First-principles data

With r2SCAN meta-GGA, we obtain for PdSn4 [Ccce] an elastic constant C11 of 111 GPa, an elastic constant C12 of 48.6 GPa, an elastic constant C13 of 40.8 GPa, an elastic constant C22 of 89.2 GPa, an elastic constant C23 of 47.9 GPa and an elastic constant C33 of 106 GPa.
Calculations on C22H28Cd3N2O14P2 [P-1] with r²SCAN+rVV10 yield an elastic constant C24 of -0.1 GPa, an elastic constant C25 of -7.3 GPa, an elastic constant C26 of 15.3 GPa, an elastic constant C34 of -2.8 GPa, an elastic constant C35 of -6.4 GPa and an elastic constant C36 of 7.1 GPa.
Calculations on Rh6MnSc5 [Immm] with r2SCAN meta-GGA yield an elastic constant C11 of 238 GPa, an elastic constant C12 of 108 GPa, an elastic constant C13 of 112 GPa, an elastic constant C22 of 246 GPa, an elastic constant C23 of 105 GPa and an elastic constant C33 of 241 GPa.
With r²SCAN+rVV10, we obtain for As2TeSe2 [C2/m] an elastic constant C46 of 6.1 GPa.
Calculations on AgLa2S4 [P2_1/c] with r2SCAN meta-GGA yield an elastic constant C11 of 96.3 GPa, an elastic constant C12 of 54.9 GPa, an elastic constant C13 of 50.2 GPa, an elastic constant C22 of 111 GPa, an elastic constant C23 of 40.7 GPa and an elastic constant C33 of 101 GPa.
With r2SCAN meta-GGA, we obtain for Zn5Ni5Ca2 [Pmmm] an elastic constant C44 of 48.7 GPa, an elastic constant C55 of 51.5 GPa and an elastic constant C66 of 65.8 GPa.
Calculations on Pd2AgAu8 [C2/m] with r2SCAN meta-GGA yield an elastic constant C44 of 39.5 GPa, an elastic constant C55 of 20.7 GPa, an elastic constant C66 of 39.1 GPa, an elastic constant C15 of -11.6 GPa, an elastic constant C25 of 0.7 GPa and an elastic constant C35 of 10.1 GPa.
With r²SCAN+rVV10, we obtain for AuAsTe [Cm] an elastic constant C46 of -1.8 GPa.